Calculated properties

## RbCdI2Cl (space group P21/m)
r2SCAN+rVV10 results
Cd–Cl nearest-neighbor distance: 2.46 Å
Cd–I nearest-neighbor distance: 2.78 Å
Rb–Cl nearest-neighbor distance: 3.17 Å